Computed values

At the r²SCAN+rVV10 level, trimethyl(pyrrolidino)silane adsorbed on dried amorphous SiO2, with strained, exposed Si and 1.4 free OH per nm² (adsorbed without dissociation, 0.69/nm²) (remark: one small patch, and a learned potential made the glass; the surface is metastable, as it has a lower form) shows a deformation energy of the surface of 1.32 eV, an adsorbate contribution to the deformation energy of 0.48 eV, an adsorbate-surface interaction energy relative to the deformed fragments of -3.71 eV and an adsorption energy contribution from nonlocal vdW correlation of -0.62 eV. At the r²SCAN+rVV10 level, AlMe2Cl adsorbed on bare α-Al2O3(1-102) (coverage 0.82 per nm², intact) shows a deformation energy of the surface of 1.46 eV, an adsorbate contribution to the deformation energy of 2.06 eV, an adsorbate-surface interaction energy relative to the deformed fragments of -6.60 eV and an adsorption energy contribution from nonlocal vdW correlation of -0.47 eV. According to r²SCAN+rVV10, Ta(NMe2)5 adsorbed on bare Ir(111) (coverage 0.98 per nm², intact) (remark: partly dissociated, with a bond stretched by over 18%) has a deformation energy of the surface of 0.85 eV, an adsorbate contribution to the deformation energy of 5.31 eV, an adsorbate-surface interaction energy relative to the deformed fragments of -8.19 eV and an adsorption energy contribution from nonlocal vdW correlation of -1.86 eV. According to r²SCAN+rVV10, acetone adsorbed on fluorinated monoclinic HfO2(-111), with 18.3 F per nm² (adsorbed without dissociation, 0.76/nm²) (remark: the surface is metastable, as it has a lower form; a bond of the surface opens) has a deformation energy of the surface of 0.84 eV, an adsorbate contribution to the deformation energy of 0.08 eV, an adsorbate-surface interaction energy relative to the deformed fragments of -2.40 eV and an adsorption energy contribution from nonlocal vdW correlation of -0.34 eV. According to r²SCAN+rVV10, SiHCl3 adsorbed on Si(100)-(2×1) with one NH2 and one H per dimer, all NH2 on the same side of the row (adsorbed without dissociation, 0.85/nm²) (remark: distant slab atoms move, so it may depend on the cell's size) has a deformation energy of the surface of 0.25 eV, an adsorbate contribution to the deformation energy of 1.03 eV, an adsorbate-surface interaction energy relative to the deformed fragments of -1.74 eV, an adsorption energy contribution from nonlocal vdW correlation of -0.30 eV, a ZPE change on adsorption of 0.02 eV and a top harmonic vibrational wavenumber of the adsorbate of 2158 cm^-1. According to r²SCAN+rVV10, NEt3 adsorbed on Ru(0001), with a quarter layer of O in hcp hollows (2×2) (adsorbed without dissociation, 0.99/nm²) has a deformation energy of the surface of 0.02 eV, an adsorbate contribution to the deformation energy of 0.25 eV, an adsorbate-surface interaction energy relative to the deformed fragments of -1.49 eV and an adsorption energy contribution from nonlocal vdW correlation of -0.65 eV. At the r²SCAN+rVV10 level, Ti(NMe2)4 adsorbed on bare Ge(100), with buckled dimers (p(2×2)) (coverage 0.78 per nm², intact) shows a deformation energy of the surface of 0.63 eV, an adsorbate contribution to the deformation energy of 2.62 eV, an adsorbate-surface interaction energy relative to the deformed fragments of -5.49 eV and an adsorption energy contribution from nonlocal vdW correlation of -0.85 eV. At the r²SCAN+rVV10 level, SiH4 adsorbed on hydroxylated MgO(111), with 13.1 bridging OH per nm² (adsorbed without dissociation, 1.09/nm²) shows a deformation energy of the surface of 0.01 eV, an adsorbate contribution to the deformation energy of 0.00 eV, an adsorbate-surface interaction energy relative to the deformed fragments of -0.20 eV, an adsorption energy contribution from nonlocal vdW correlation of -0.12 eV, a ZPE change on adsorption of 0.03 eV and a top harmonic vibrational wavenumber of the adsorbate of 2235 cm^-1. At the r²SCAN+rVV10 level, SiCl4/W2N(001) (clean surface, tetragonal β-Mo2N-type phase) (adsorbed without dissociation, 0.68/nm²) (remark: the surface is metastable, as it has a lower form; at best metastable, as a reacted form is lower in r2SCAN+rVV10; a bond of the surface opens) shows a deformation energy of the surface of 1.24 eV, an adsorbate contribution to the deformation energy of 3.17 eV, an adsorbate-surface interaction energy relative to the deformed fragments of -6.84 eV, an adsorption energy contribution from nonlocal vdW correlation of -0.60 eV, a ZPE change on adsorption of 0.02 eV and a top harmonic vibrational wavenumber of the adsorbate of 943 cm^-1. According to r²SCAN+rVV10, AlMe3 adsorbed on chlorinated rutile TiO2(110), with 2.6 terminal Cl and 2.6 bridging Cl per nm² (adsorbed without dissociation, 0.87/nm²) (remark: at best metastable, as a reacted form is lower in r2SCAN+rVV10) has a deformation energy of the surface of 1.51 eV, an adsorbate contribution to the deformation energy of 2.67 eV, an adsorbate-surface interaction energy relative to the deformed fragments of -5.36 eV and an adsorption energy contribution from nonlocal vdW correlation of -0.41 eV. According to r²SCAN+rVV10, SiMeCl3 adsorbed on bare Cu(111) (adsorbed without dissociation, 1.14/nm²) (remark: at best metastable, as a reacted form is lower in r2SCAN+rVV10) has a deformation energy of the surface of 0.01 eV, an adsorbate contribution to the deformation energy of 0.00 eV, an adsorbate-surface interaction energy relative to the deformed fragments of -0.53 eV and an adsorption energy contribution from nonlocal vdW correlation of -0.39 eV. According to r²SCAN+rVV10, CH4 adsorbed on bare Ta(110) (coverage 0.81 per nm², intact) has a deformation energy of the surface of 0.00 eV, an adsorbate contribution to the deformation energy of 0.00 eV, an adsorbate-surface interaction energy relative to the deformed fragments of -0.13 eV, an adsorption energy contribution from nonlocal vdW correlation of -0.10 eV, a ZPE change on adsorption of 0.01 eV and a top harmonic vibrational wavenumber of the adsorbate of 3143 cm^-1. According to r²SCAN+rVV10, O3 adsorbed on the clean InP(110) surface (adsorbed without dissociation, 0.68/nm²) (remark: at best metastable, as a reacted form is lower in r2SCAN+rVV10) has a deformation energy of the surface of 0.81 eV, an adsorbate contribution to the deformation energy of 0.44 eV, an adsorbate-surface interaction energy relative to the deformed fragments of -2.79 eV, an adsorption energy contribution from nonlocal vdW correlation of -0.17 eV, a ZPE change on adsorption of 0.02 eV and a top harmonic vibrational wavenumber of the adsorbate of 998 cm^-1. According to r²SCAN+rVV10, EtOH adsorbed on W(110), with half a layer of O in threefold hollows (2×1) (adsorbed without dissociation, 0.88/nm²) has a deformation energy of the surface of 0.08 eV, an adsorbate contribution to the deformation energy of 0.07 eV, an adsorbate-surface interaction energy relative to the deformed fragments of -1.18 eV and an adsorption energy contribution from nonlocal vdW correlation of -0.35 eV. At the r²SCAN+rVV10 level, Zr(NEtMe)4 adsorbed on bare NiSi(010), in the setting Pnma, whose b is the shortest axis (adsorbed without dissociation, 0.44/nm²) (remark: partly dissociated, with a bond stretched by over 18%; the thin slab distorts; the surface is metastable, as it has a lower form) shows a deformation energy of the surface of 0.29 eV, an adsorbate contribution to the deformation energy of 3.60 eV, an adsorbate-surface interaction energy relative to the deformed fragments of -7.48 eV and an adsorption energy contribution from nonlocal vdW correlation of -1.34 eV. At the r²SCAN+rVV10 level, HCOOH on β-Si3N4(0001) (6.0 F/nm², 6.0 NH/nm²) (adsorbed without dissociation, 0.67/nm²) shows a deformation energy of the surface of 0.06 eV, an adsorbate contribution to the deformation energy of 0.02 eV, an adsorbate-surface interaction energy relative to the deformed fragments of -0.65 eV, an adsorption energy contribution from nonlocal vdW correlation of -0.17 eV, a ZPE change on adsorption of 0.04 eV and a top harmonic vibrational wavenumber of the adsorbate of 3585 cm^-1. According to r²SCAN+rVV10, EtI adsorbed on bare RuO2(110) (adsorbed without dissociation, 0.85/nm²) (remark: the slab's magnetism is unchecked; the slab's magnetism is probably much exaggerated) has a deformation energy of the surface of 0.10 eV, an adsorbate contribution to the deformation energy of 0.07 eV, an adsorbate-surface interaction energy relative to the deformed fragments of -1.59 eV and an adsorption energy contribution from nonlocal vdW correlation of -0.48 eV. According to r²SCAN+rVV10, Zr(NMe2)4 adsorbed on TiN(111), with a full layer of O in the places of the next N, and H on one O in three (adsorbed without dissociation, 0.62/nm²) (remark: an idealized termination; at best metastable, as a reacted form is lower in r2SCAN+rVV10) has a deformation energy of the surface of 0.01 eV, an adsorbate contribution to the deformation energy of 0.05 eV, an adsorbate-surface interaction energy relative to the deformed fragments of -0.98 eV and an adsorption energy contribution from nonlocal vdW correlation of -0.67 eV.